First-principles data

formula  symmetry  case  theory  remark  average DOS within approximately ±0.4 eV of the Fermi level [states/eV per atom]
Hf4C3Sb  P63/mmc  neutral H interstitial, 48-atom cell  DFT (r2SCAN)  doubtful  0.313